- 2×1-reconstructed Si(100) slab with both atoms of every dimer singly H-terminated, Xe atom (no bond to the surface) of reacted XeF2 (split into Xe (with no bond to the surface) and 2 × F (on Si)), coverage 0.85 × 10¹⁴ cm⁻²: r2SCAN ΔSCF on r2SCAN+rVV10 geometries (remark: not checked against measurements; other products may be lower) core-level Xe 3d5/2 binding-energy shift (relative to Xe bonded to 2 F in gaseous XeF2) -4.47 eV, initial-state part of the Xe 3d5/2 shift (relative to Xe bonded to 2 F in gaseous XeF2) -3.34 eV, final-state (screening) part of the Xe 3d5/2 shift (relative to Xe bonded to 2 F in gaseous XeF2) -1.13 eV
- adsorbate-free Co (0001) facet, Xe atom (no bond to the surface) of reacted XeF2 (split into Xe (with no bond to the surface) and 2 × F (on Co)), coverage 1.19 × 10¹⁴ cm⁻²: PBEsol ΔSCF on r2SCAN+rVV10 geometries (remark: not checked against measurements; other products may be lower) core-level Xe 3d5/2 binding-energy shift (relative to Xe bonded to 2 F in gaseous XeF2, after adding the adsorbate-free surface's work function) -4.47 eV